DFT results

1. amorphous 5:1:6 indium-gallium-zinc oxide, Zn atom (bonded to 4 O; 3.31 Å from the defect) at interstitial H (charge +1; as a hydroxyl; nearest metals Zn at 2.5 Å, Zn at 2.6 Å, In at 2.7 Å, In at 3.0 Å and Zn at 3.3 Å): LAK on r2SCAN geometries (remark: such values missed their lab check; a learned potential made the glass) ⁶⁷Zn quadrupole coupling C_Q (eQV_zz/h) -20.7 MHz
2. amorphous 4:1:1 indium-gallium-zinc oxide, Zn atom (bonded to 4 O; to 5 O without the defect; 1.90 Å from the defect) at an O vacancy (charge 0; the missing O was bonded to 3 In and 1 Zn; nearest metals Zn at 1.9 Å, In at 2.0 Å, In at 2.1 Å, In at 2.3 Å and In at 3.7 Å): LAK on r2SCAN geometries (remark: such values missed their lab check; a learned potential made the glass; it may ionize in a larger cell; the sign means little, as η is near 1) ⁶⁷Zn quadrupole coupling C_Q (eQV_zz/h) 24.7 MHz